DFT results

Si(100)-(2×1), with one F on each dimer atom, etch step (*Ge)2(*SiF)SiF + F(g) → Si-F-Si, with the radical bridging the two atoms whose bond has parted (F• breaking the Si-Si dimer bond; Ge in place of two of the site's Si neighbours), 1.18 nm² cell by RPBE//r²SCAN+rVV10 (remark: not checked against measurements; the product isn't quite the equation's) => reaction energy (from the separated reactants to the product, at the best site found) -3.57 eV
(0001) face of wurtzite-structure ZnO after hydroxylation, carrying 5.6 OH bridges per nm², surface Zn atom (bonded to 4 O; 1.3 Å below the adsorbate-free surface's top heavy atom; Zn-O 1.95 to 2.03 Å) beside the adsorbed product of the step OH* + AcOH → OAc* + H2O, coverage 0.92 per nm² by HSE06 ΔSCF on r²SCAN+rVV10 geometries (remark: the slab has an unscreened polarization field; the slab's own field lowers the top's lines by roughly 0.2 eV against the substrate's; its calibration, in a metal, may not carry over; the product may have lower forms) => core-level Zn 2p3/2 binding energy (from the vacuum level of the adsorbate-free surface, calibrated to one measured line) 1024.38 eV
single B atom inserted into amorphous Ru50Ta50, in one cell, at the highest saddle of the easiest endless path, with nearby atoms Ru 2.05, Ru 2.07, Ta 2.21, Ta 2.22, Ru 2.50, Ta 2.51, Ta 2.70 Å away, without zero-point energy by RPBE on rescaled r²SCAN geometries (remark: not checked against measurements; one hop may have a higher saddle; an unconverged hop may be higher; a learned potential made the glass) => activation energy of permeation (per atom, from α-rhombohedral B) 0.67 eV, activation energy of diffusion 1.83 eV
TS of the protolysis Ga(CH3)2(OH)(g) + H2O(g) → Ga(CH3)(OH)2(g) + CH4(g), singlet path by ωB97X-D3(BJ) => Ga-C distance (breaking bond) 2.19 Å, Ga-C Mayer bond order (breaking bond) 0.57, H-O distance (breaking bond) 1.24 Å, H-O Mayer bond order (breaking bond) 0.44, Ga-O distance (forming bond) 1.97 Å, Ga-O Mayer bond order (forming bond) 0.62
amorphous HfO2 surface with OH at an areal density of 6.7 nm⁻², surface Hf atom (bonded to 6 O, and to F of the adsorbate; 3.1 Å below the adsorbate-free surface's top heavy atom) beside intact adsorbed CF2, coverage 0.84 per nm² by r²SCAN+rVV10 (remark: one small patch, and a learned potential made the glass; partly dissociated, with a bond stretched by over 18%; at best metastable, as a reacted form is lower; a bond of the surface opens) => shortest bond length Hf-O 2.00 Å, longest bond length Hf-O 2.28 Å, bond length Hf-F (to the adsorbate) 2.29 Å
reaction Rh(acac)(cod)* + O* → Rh(cyclo[CCH2CH2CHCHCH2CH2CH])(acac)* + OH* on Rh(211), acac: acetylacetonate, cod: 1,5-cyclooctadiene by rev-vdW-DF2 => C-H distance in the transition state (breaking bond) 1.56 Å, magnitude of the transition state's imaginary frequency (rigid slab) 1566 cm-1, net Bader charge on the adsorbate in the transition state -1.03 e
formation of 2 NH2* from N2H4* on Ru(0001) at a precoverage of 2.0 CH2CHCHCH2 nm⁻², 1.02 nm² cell by rev-vdW-DF2 => N-N distance in the transition state (breaking bond) 1.80 Å, magnitude of the transition state's imaginary frequency (rigid slab) 449 cm-1, net Bader charge on the adsorbate in the transition state -0.12 e, zero-point correction to the forward barrier -0.09 eV
quartz-type GeO2, substitutional Al impurity at the Ge site (AlGe), charge +1, spin 1, about C2 symmetry by DD-PBE0 on HSE06 geometries => net spin on all the Al atoms -0.01 electrons, net spin on all the Ge atoms -0.02 electrons, net spin on all the O atoms 2.04 electrons